Calculated properties

monoclinic HfO2 (No. 14), point defect Si_Hf, charge -1, spin 1/2, about C1 symmetry, nucleus: O with 1 Si at 1.67 Å and 2 Hf at 2.10 to 2.18 Å, 1.67 Å from the atom with the most spin | r2SCAN on HSE06 geometries (remark: in a test radical the isotropic part was over 25% off the all-electron value) | ¹⁷O isotropic hyperfine coupling constant -50.7 MHz | anisotropic part b of the ¹⁷O hyperfine interaction (A∥ = a_iso + 2b) -8.99 MHz
α-quartz SiO2, point defect N_O, charge 0, spin 1/2, about C1 symmetry, nucleus: O with 2 Si at 1.61 Å, 2.69 Å from the atom with the most spin, the higher in isotropic coupling's size of 2 such | DD-PBE0 on HSE06 geometries | ¹⁷O isotropic hyperfine coupling constant -4.61 MHz | anisotropic part b of the ¹⁷O hyperfine interaction (A∥ = a_iso + 2b) -5.37 MHz | e²qQ/h for ¹⁷O -5.42 MHz | ∫(ρ↑ − ρ↓) dV over the atom's Voronoi cell 0.027 electrons